CaCu (Pnma, No. 62) / r2SCAN / imaginary part of the interband dielectric function at 3 eV 4.6 / imaginary part of the interband dielectric function at 5 eV 2.7
AuCuSi2Sr (I-4m2, No. 119) / r2SCAN / imaginary part of the interband dielectric function at 0.5 eV 21 / imaginary part of the interband dielectric function at 0.75 eV 23 / imaginary part of the interband dielectric function at 1 eV 17 / imaginary part of the interband dielectric function at 1.25 eV 12 / imaginary part of the interband dielectric function at 1.5 eV 9.5 / imaginary part of the interband dielectric function at 2 eV 9.3
AgLaSi3Sr (Fmmm, No. 69) / r2SCAN / imaginary part of the interband dielectric function at 3 eV 15 / imaginary part of the interband dielectric function at 5 eV 7.9
Al3CuY4 (P4/mmm, No. 123) / r2SCAN / imaginary part of the interband dielectric function at 0.5 eV 33 / imaginary part of the interband dielectric function at 0.75 eV 26 / imaginary part of the interband dielectric function at 1 eV 25 / imaginary part of the interband dielectric function at 1.25 eV 32 / imaginary part of the interband dielectric function at 1.5 eV 26 / imaginary part of the interband dielectric function at 2 eV 22